Calculated properties

Crystal, Space group, Theory, Remark, Result
(10-17)-oriented Mg2Ni4Ir9Cu5 surface, R3m, r2SCAN meta-GGA, -, surface energy per unit area 2.1 J m-2
Mn2As, Pm, r2SCAN meta-GGA, the magnetic order is undecided, magnetic moment 0.0 μB per atom